Simulation summary

| Crystal | Space group | Functional | Enthalpy of formation [eV/atom] |
|---|---|---|---|
| HfHg2I6 | P1 | vdW-DF3-opt2 | -0.54 |
| Li7Fe6O13 | R-3 | r2SCAN+U | -1.87 |
| B2CIr2La | I4/mmm | r2SCAN meta-GGA | -0.64 |
| 1T-SiTe2 | P-3m1 | r2SCAN+rVV10 | 0.04 |
| Na2O6RuV | P1 | r2SCAN+U | -1.87 |
| LaCuF6 | R-3m | r2SCAN meta-GGA | -3.05 |
| Sr2CaI6 | P42/mnm | r2SCAN+rVV10 | -1.87 |
| Li4MnO3 | Imm2 | r2SCAN meta-GGA | -1.83 |
| B4Pt4Sr | I4/m | r2SCAN meta-GGA | -0.47 |
| Mn3P2S2Sr2 | P4/nmm | r2SCAN+rVV10 | -1.27 |
| MnSnTe4Tl2 | I-42m | DFT (PBE) | -0.22 |
| CrNiRh | Pmma | r2SCAN meta-GGA | -0.06 |